DFT results

Compound, Symmetry, Functional, Remark, Result, expt.
RuGa2 intermetallic, "P4/mmm, #123", r²SCAN-L, -, calculated energy band gap 0.00 eV, RuGa2 (Fddd): optical gap 0.85 eV (298 K)
silver indium sulfide, "P3m1, #156", PBEsol, -, density 4.937 g/cm^3; mean nearest-neighbor separation 2.454 Å; a 4.090 Å; c-axis lattice parameter 6.659 Å; ⟨d⟩ from the S site to its 4 NNs 2.507 Å, "AgInS2 (chalcopyrite, I-42d): density 5 g/cm³ (low-temperature form)"
Pd7Cd intermetallic, "Fm-3m, #225", GFN1-xTB (tight binding), -, softest optical mode frequency at q = 0 (negative if unstable) 67.68 cm-1, -
NbVB2, P-1, AM05, doubtful: it includes the strain energy of another functional's geometry, ΔE relative to the Amm2 configuration 14.62 meV/atom, -